Simulation summary

According to r²SCAN, PrV₂Al₂₀ [Fd3̄m, cubic] has a nearest neighbours (V–Al) of 2.56 Å, a nearest neighbours (Al–Al) of 2.69 Å and a nearest neighbours (Pr–Al) of 3.13 Å.

At the r²SCAN level, NdPd2Si [Pnma] shows an absorption of a small sphere in water (400 to 700 nm) of 17 μm²/μm³ and an absorption of a small sphere in water (700 to 1350 nm) of 4.6 μm²/μm³.